HSE06 hybrid DFT gives Nb4Pt in Fmmm an average DOS within approximately ±0.2 eV of the Fermi level of 0.875 states/eV per atom.
HSE06 hybrid DFT predicts that Cd8Al in I4/mmm has an enthalpy of formation of 0.05 eV/atom.
SevenNet-0 (machine-learned potential) predicts that Zr4TiMoN6 in P3m1 has an enthalpy of formation of -1.43 eV/atom.
PET-OMat-S (machine-learned potential) predicts that Ga3BN2P2 in Pm (remark: without LO-TO splitting) has a highest Γ-point phonon frequency of 822 1/cm.